Task: estimate the LDA result for Nb₂WS₆ (space group C2/m) (remark: doubtful: it includes the strain energy of another functional's geometry).
Answer: formation energy -1.12 eV/atom

Q: What does MS-PBEl give for Zr2TaGe2 (space group P4/mbm) (remark: doubtful: it includes the strain energy of another functional's geometry)?
A: The formation energy is -0.79 eV/atom.

Task: estimate the MS-PBEl result for Ag₄Hg₂Sn₂SeS₇ (space group P1) (remark: doubtful: it includes the strain energy of another functional's geometry).
Answer: formation energy -0.16 eV/atom

Q: What does SevenNet-l3i5 (machine-learned potential) give for Cd₂HgO₃ (space group R-3m)?
A: The formation energy is -0.79 eV/atom.

Q: What does HSE06 give for MgTi₂Pt₂ (space group P4/mbm) (remark: doubtful: it includes the strain energy of another functional's geometry)?
A: The formation energy is -0.88 eV/atom.

Task: estimate the optB88-vdW result for InGaTe₂ (space group P-3m1) (remark: doubtful: it includes the strain energy of another functional's geometry).
Answer: formation energy -0.32 eV/atom

Task: estimate the HSE06 result for RuSnSe (space group P2₁/c) (remark: doubtful: it includes the strain energy of another functional's geometry).
Answer: formation energy -0.30 eV/atom

Task: estimate the r2SCAN+rVV10 result for Ta₃MoIr₈Co₄ (space group Cm) (remark: doubtful: it includes the strain energy of another functional's geometry).
Answer: formation energy -0.42 eV/atom